First-principles data

the EI fragmentation HfF(NH$_3$) + e⁻ → [NH$_3$]⁺ + HfF + 2e⁻ (gas phase) was studied in B2GP-PLYP-D3(BJ)//ωB97X-D3(BJ) (remark: not checked against measurements), where its thermochemical threshold E$_{th}$(0 K) equals 11.01 eV.